Computed values

crystal  system  method  remark  ΔBE_final(Zn 2p3/2) vs. substrate peak [eV]
hydroxylated wurtzite ZnO(0001), with 5.6 bridging OH per nm²  surface Zn atom (bonded to 4 O; 1.2 Å below the adsorbate-free surface's top heavy atom) beside intact adsorbed pyridine, coverage 0.92 per nm²  r²SCAN ΔSCF on r²SCAN+rVV10 geometries  the slab has an unscreened polarization field; a bond of the surface opens  0.26